Calculated properties

Task: estimate the PBEsol result for sellaite (MgF2).
Answer: static permittivity 5
Measurements on it find a static permittivity of 5.5.

Q: What does PET-MAD-S 1.6 (machine-learned potential) give for TiNbCN [No. 8] (remark: without LO-TO splitting)?
A: The top optical phonon is 644 cm-1.

Task: estimate the PBEsol result for SnTi2N2O [I4mm].
Answer: density 5.641 g/cm³, mean distance to the nearest neighbour 2.059 Å, lattice constant a 2.940 Å, lattice constant c 17.61 Å and mean distance from the Sn site to its 6 nearest neighbours 2.527 Å

Task: estimate the PBEsol result for Au2CuSn3 [No. 12] (-2% [010] uniaxial strain).
Answer: volume 21 Å³/atom

Task: estimate the PBE+D3(BJ) result for Nb2Mo2SSe7 [No. 156] (+0.8% [1-100] uniaxial strain).
Answer: density of states within about 0.4 eV of the Fermi level 0.384 states/eV per atom, energy relative to the unstrained cell 0.551 meV/atom and uniaxial stress, positive in tension 1.210 GPa

Task: estimate the PBE result for Si2N2O [No. 36] (+2% [100] uniaxial strain).
Answer: calculated band gap 4.7 eV

Task: estimate the PBEsol result for YScB2S6 [No. 148].
Answer: volume 20 Å³/atom

Q: What does SevenNet-l3i5+D3(BJ) (machine-learned potential) give for W3MoS3Se5 [P3m1] (-1% uniaxial strain along [11-20])?
A: The volume is 19 Å³/atom.